Computed values

formula & case & theory & remark & ionization potential (IP) [eV] \\
\hline
GeSb₂SeTe₃ & isolated sheet & rSCAN & doubtful & 5.31 \\
NiCl2 & sheet, +2.4% biaxial strain in its plane & DFT-PBE & - & 6.87 \\
In₂Bi₂SeTe₅ & isolated sheet & DFT-PBEsol & doubtful & 5.17 \\
Zr3Cl4F2 & sheet, +1.5% uniaxial strain in its plane, at right angles to a shortest lattice vector, other dimensions held & DFT-PBEsol & - & 4.05 \\
germanium monosulfide & isolated sheet, with the lattice vectors of GeSe & DFT-PBE & - & 5.25 \\
gold monochloride & isolated sheet, with the lattice vectors of AuBr & DFT-PBE & - & 5.84 \\
antimony(III) sulfide & isolated sheet, +1% equibiaxial in-plane strain & PBEsol+D3 & - & 5.97 \\
GeSe & sheet, +0.75% uniaxial strain along a shortest lattice vector & DFT (LDA) & - & 4.44 \\